First-principles data

At the r2SCAN+rVV10 level, the band of the rock of CH3 bonded to C (mixed with the C-C stretch of CH2 bonded to C and Si; wag of CH2 bonded to C and Si; one mode per cell) at the reacting site after the step O-H* + Si(nPr)Cl3 → O-Si(nPr)Cl2* + HCl on Q³ α-cristobalite SiO₂(101) surface (4.9 SiOH nm⁻²) (cell area 1.6 nm²) (remark: the product may have lower forms) shows a proportion of the band due to the named motion of 39 %.
According to r2SCAN+rVV10, the band of the bend of OH bonded to Ga and In (mixed with the bend of OH bonded to two Zn; the 3rd highest in wavenumber of 4 such; one mode per cell) at the reacting site after the step O-H* + WF6 → O-WF5* + HF on amorphous InGaZnO₄ with 6.9 OH/nm² (cell area 1.2 nm²) (remark: one small patch, and a learned potential made the glass; the product may have lower forms) has a proportion of the band due to the named motion of 75 %.